{"compound": "ideal β-cristobalite GeO2", "space_group": "Fd-3m", "system": "+2% biaxial strain in the (110) plane, other dimensions held", "method": "DFT (PBEsol)", "average distance from each atom to its closest neighbor [Å]": 1.758, "shortest center-to-vertex distance in the Ge coordination polyhedron [Å]": 1.755, "maximum first-shell Ge–neighbour separation r_max [Å]": 1.762}
{"compound": "Cd2SSe", "space_group": "Cm", "system": "+1% biaxial strain in the (100) plane, other dimensions held", "method": "DFT (PBE)", "average distance from each atom to its closest neighbor [Å]": 2.610, "shortest center-to-vertex distance in the Se coordination polyhedron [Å]": 2.664, "maximum first-shell Se–neighbour separation r_max [Å]": 2.695}
{"compound": "NaCl-type magnesium telluride", "system": "+1.5% biaxial strain in the (001) plane, other dimensions held", "method": "DFT (PBEsol)", "average distance from each atom to its closest neighbor [Å]": 2.953, "shortest center-to-vertex distance in the Te coordination polyhedron [Å]": 2.953, "maximum first-shell Te–neighbour separation r_max [Å]": 2.997}
{"compound": "monoclinic aluminum niobate", "space_group": "C2/m, #12", "system": "on the lattice of GaNbO4", "method": "DFT (PBEsol)", "average distance from each atom to its closest neighbor [Å]": 1.889, "avg. NN distance at the Al site (6 neighbors) [Å]": 1.956}